HSE06 on r2SCAN+rVV10 geometries gives antipolar orthorhombic (Pbca) HfO2 with Al on 6.25% of the cation sites and Nb on 6.25% of the cation sites (clamped to the polar phase's (001) plane at +2% biaxial strain, in its own lowest orientation, one quasi-random Hf28Al2Nb2O64 cell) (remark: not checked against measurements) a calculated bandgap energy (counting any defect levels) of 4.54 eV.